Simulation summary

Within a learned potential (on structures that it relaxed and DFT didn't), Ti2Gd2O7 pyrochlore (ion: H, by: interstitial, directions: 1) is found to have an Em (H_i, lowest-barrier path, MLIP) of 0.48 eV.